| Crystal | Symmetry | System | Method | Density of states N(E) averaged over approximately EF ± 0.4 eV [states/eV per atom] |
|---|---|---|---|---|
| Cu2NiCoRu2Ti6 | I4mm, no. 107 | - | WC | 0.976 |
| WLuO4 | P2/c, no. 13 | +2.4% (010) biaxial strain | DFT-LDA | 0.500 |